Computed values

Calculations on an atomically thin sheet of MoWS₂Se₂ with GFN1-xTB (tight binding) (remark: doubtful: the cell and its end members may not have kept one structure) yield a mixing energy relative to isostructural WSSe and MoSSe sheets of -2.293 meV/atom.